Computed values

Q: What does harmonic transition-state theory on RPBE//rev-vdW-DF2 give for the reaction Rh(EtCp)(chd)* + O* → Rh(cyclo[CH2CHCHCHCHCH])(EtCp)* + OH* on Rh(211) (chd: 1,3-cyclohexadiene) (remark: a bond is so stretched that an adsorbate may be little more than its pieces; the barrier may be too low, as DFT didn't follow the whole path; a much lower path may exist)?
A: The log10 of the reverse rate constant in s⁻¹ at 300 °C, per site at unit coverages is -15.3.